| Formula | System | Theory | Force pulling the departing fragment back (at 13.52 fs) [eV/Å] | Force pulling the departing fragment back (at 26.99 fs) [eV/Å] | Force pulling the departing fragment back (at 41.92 fs) [eV/Å] | Force pulling the departing fragment back (at 57.28 fs) [eV/Å] | Force pulling the departing fragment back (at 76 fs) [eV/Å] | Force pulling the departing fragment back (at 100.72 fs) [eV/Å] |
|---|---|---|---|---|---|---|---|---|
| initially bare monoclinic HfO2(-111), then modified (O replaced by 2 F: 0.8 per nm²) | recoil ejection of HfF2 from the surface, kick along the outward normal to the group HfF2 as a whole with ligands that it shared with its neighbours, which has 5 Hf-O and 3 F-Hf bonds to the surface and whose Hf lies 1.23 Å below the highest atom, 1.31 nm² cell at 0 K, one trajectory after a recoil of 21.24 eV, the departing fragment being the kicked atoms with any ligands that hung on them, less any that have broken away | r²SCAN molecular dynamics | 8.03 | 7.79 | 5.73 | 3.61 | 5.83 | 2.31 |